DFT results

(411)-oriented tetragonal PdAl2O4 surface [I-42d] by r2SCAN (remark: may be polar) -> surface energy γ 1.46 J/m2
BaCuBSe3 [P21] by HSEsol -> computed electronic band gap 2.82 eV
orthorhombic RaGaSi5 [Pnma] by r2SCAN -> transport spin polarization (negative if minority spins dominate) 0.00 %, minimum plasma energy ħω_p over all directions 0.90 eV, plasma frequency maximized over polarization directions 5.79 eV, resistivity scaling figure of merit ρ_0 × λ 38.9 10⁻¹⁶ Ω m², resistivity–mean free path product along the most favorable axis 14.4 10⁻¹⁶ Ω m², product of bulk resistivity and mean free path along the least favourable axis 384.2 10⁻¹⁶ Ω m²
monoclinic TcGa2Sn [P21/c] by r2SCAN+rVV10 -> Δω = ω(compressed) − ω_0 of the highest Raman-active mode at 1% linear compression 16.9 cm⁻¹
monoclinic Ag2CdSnTe4 [Pc] by r2SCAN -> density 5.84 g/cm3, E_hull (compound itself excluded from the hull) -6 meV per atom, crystal binding energy relative to isolated atoms 2.66 eV per atom
tetragonal Nb5As4 [I4/m] by r2SCAN -> density 7.46 g/cm3, E_hull (compound itself excluded from the hull) 30 meV per atom, crystal binding energy relative to isolated atoms 5.56 eV per atom, DOS at E_F 0.34 per eV per atom
tetragonal ZrAg2 [I4/mmm] by r2SCAN -> computed electronic band gap 0.00 eV
PbSn7O16 [Fmmm], wavelength: 355, thickness: 2000, diameter: 50, bias: 3, gap: HSE06, bands: semilocal, shift: 0.2 by a photodiode's simulation (drift-diffusion from r2SCAN+rVV10 and HSE06, with an input set by hand) (remark: with an input set by hand) -> photodiode 3 dB bandwidth 9.20 GHz, QE (λ = 355 nm) 100 %, bandwidth-efficiency product (BEP) 9.17 GHz, photocurrent density at saturation 732.1 A/cm²